Simulation summary

According to r²SCAN, Nb<sub>2</sub>Mn<sub>3</sub>Si in P6<sub>3</sub>/mmc, no. 194 has a bulk modulus of 180 GPa.